First-principles data

DFT (r2SCAN) run on ScAl7N8 (space group Cm), Sr on Al's site, an ordered alloy, on the 2a site with 4 N neighbours at a mean 1.91 Å (remark: this charge state isn't settled) finished: Bader charge of the Sr atom in charge state +2 = 1.46 e, Bader charge of the Sr atom in charge state +1 = 1.43 e